Computed values

- cubic aluminum nitride (space group F-43m, #216), Mg on Al's site at the intrinsic stacking fault on (111), charge q = -1, vs. the same site in the bulk on the polar fault's lower-energy side: PBEsol on rescaled r2SCAN geometries (VASP) (remark: not checked against measurements; uncertain by about 0.02 eV from the potential step across the fault) site energy at 0.3 Å from the fault center toward the cation face (hexagonal stacking) 0.258 eV, site energy E_site in hexagonal (ABA) stacking at a distance of 2.2 Å from the central plane of the fault in the anion-face direction 0.059 eV, relative defect energy ΔE at a cubic (k) site 4.7 Å from the fault mid-plane towards the anion-polar face -0.013 eV
- amorphous indium gallium oxide with an atomic In:Ga ratio of 1:1, In atom (bonded to 5 O; 2.44 Å from the defect) at an O vacancy with one H 3.7 Å away (charge -1; as H on metal; the missing O was bonded to 1 In and 2 Ga; the metals nearest to the vacant site are In at 1.5 Å, In at 2.0 Å, In at 2.4 Å, In at 3.3 Å and Ga at 3.3 Å): r2SCAN (remark: such values missed their lab check, which had only other elements; a learned potential made the glass; it may ionize in a larger cell; metals trap two of the electrons, and in HSE06 such forms are almost never as stable as charge +1) ¹¹⁵In quadrupole coupling C_Q (eQV_zz/h) 368 MHz, η (EFG) 0.58
- fluorinated monoclinic HfO2(001), with 7.6 bridging F per nm², then modified (added HF: 0.9 per nm²), recoil ejection of F from the surface, kick along the outward normal to the F atom, which has 1 F-Hf bond to the surface and is outermost, 1.06 nm² cell at 0 K, one trajectory after a recoil of 8.155 eV: r2SCAN molecular dynamics (remark: the fragment may still share charge with the slab where its flight was stopped) maximum restoring force on the F atom 3.31 eV/Å, vertical rise Δz of F at maximum force 0.54 angstrom, polar emission angle as the F comes clear of the surface 17 °, E_kin,∥(F) on clearing the surface 0.17 eV, kinetic energy in the slab upon escape of the fluorine atom 0.26 eV, max atomic displacement (slab atoms, at the time of F escape) 0.44 angstrom
- tetragonal niobium trialuminide (space group I4/mmm, #139), D0_22, constant P = −2 GPa, tension ∥ [100], other stress components relaxed, stress and strain relative to the hydrostatic reference: RPBE (remark: not checked against measurements; in r2SCAN an instability sets in before the peak) tensile σ_ideal (first true-stress peak) 19.5 GPa, engineering tensile strain at peak stress 15 %
- initially bare m-WO3(001) at an oxygen replacement density of 3.7 nm⁻², with 2 F taking the place of each O, 1.08 nm² slab cell: HSE06//r2SCAN+rVV10 (remark: a rebuilt layer, which a real surface needn't reach) modification-induced vacuum level shift, measured against the potential deep inside the slab 1.23 eV
- amorphous In-Ga-Zn oxide (In:Ga:Zn = 2:3:1), Ga atom (bonded to 4 O; 3.23 Å from the defect) at an O vacancy (charge +2; the missing O was bonded to 2 Ga and 1 Zn; nearest metals Ga at 2.0 Å, Zn at 2.1 Å, Zn at 2.7 Å, Ga at 3.2 Å and Ga at 3.2 Å): HSE06 on r2SCAN geometries (remark: such values missed their lab check; a learned potential made the glass; includes a lasting rearrangement of the glass) ⁷¹Ga quadrupolar coupling constant C_Q 21.4 MHz
- amorphous Ga-Zn oxide (Ga:Zn = 1:5), O atom (bonded to 1 Ga and 3 Zn; 3.75 Å from the defect) at interstitial H (charge -1; as a hydroxyl; nearest metals Zn at 2.3 Å, Zn at 2.3 Å, Zn at 2.4 Å, Zn at 2.4 Å and Zn at 2.5 Å): LAK on r2SCAN geometries (remark: such values missed their lab check; a learned potential made the glass; it may ionize in a larger cell; metals trap two of the electrons, and in HSE06 such forms are almost never as stable as charge +1; includes a lasting rearrangement of the glass) ¹⁷O NMR quadrupolar coupling parameter C_Q 2.56 MHz
- orthorhombic iridium monosilicide (space group Pnma, #62), point defect I_i, another low-energy configuration, substitutional I on the Si sublattice with the ejected Si left off-lattice, I with 6 Ir and 3 Si neighbors and 0.13 Å from the closest Si site of the perfect crystal: PBEsol on rescaled r2SCAN geometries (remark: not checked against measurements; the lowest interstitial has a host atom off its site, which may take a high barrier to reach; the small cell strains the interstitial, raising its energy) energy relative to the most stable r2SCAN site (I with 6 Ir and 3 Si neighbors, host Si displaced off the lattice sites) excluding zero-point energy 0.11 eV
- hydroxylated α-Al2O3(1-102), with 4.1 terminal OH and 4.1 bridging OH per nm², band of the O-H stretch of hydrogen-bonded OH bonded to three Al (the highest in wavenumber of 3 such; one mode per cell) at the reacting site after the step O-H* + SiMe3(NMe2) → O-SiMe3* + HNMe2, 1.2 nm² cell: PBEsol (remark: the product may have lower forms) average bond length for the stretching mode 1.040 angstrom
- the aqueous cleavage of the Si-O bond of Si(OH)2-O in the ring Si(OH)2O(SiH2O) (a cluster model of strained SiO2) by F⁻ with NH4⁺, 3 further explicit waters, etchant at 1 mol/L, its parts already together, associative path: LC-ωPBE-D3(BJ)/SMD//B3LYP-D4 (remark: this method missed its lab check; the change with temperature is unreliable) log10 of the per-bond transition state theory rate in s⁻¹ at 80 °C with 1 M preformed etchant complex 7.6
- diamond cubic silicon (space group Fd-3m, #227), Ni_i–Ga_Si pair, net spin moment: 1 μB for charge 0, 0 μB for charge -1: r2SCAN (remark: such values missed their lab check) ΔE_rel at q = 0, initial geometry q = -1 0.08 eV, Huang–Rhys factor in charge state 0, starting from the geometry of charge state -1 5.6, effective phonon energy ħΩ in charge state 0, along the 0/-1 configuration coordinate 14 meV, ΔE_rel at q = -1, initial geometry q = 0 0.08 eV, Huang–Rhys factor in charge state -1, starting from the geometry of charge state 0 5.8, effective phonon energy ħΩ in charge state -1, along the 0/-1 configuration coordinate 14 meV
- α-cristobalite SiO2(101) surface with 4.9 single silanol groups/nm², reaction O-GaEt2* + H2O2 → O-GaEt(OEt)* + H2O (oxidant's insertion; following O-H* + GaEt3 → O-GaEt2* + C2H6; the grafted Ga is bonded to one O and one OH of the surface), A_cell = 1.63 nm²: HSE06-D3(BJ)//r2SCAN+rVV10 with a ωB97M-V cluster correction (remark: not checked against measurements; a higher saddle may lie on the way; the saddle covers only a later part of the step; the saddle covers only part of the step) reverse barrier height measured from the adsorbed product state 0.18 eV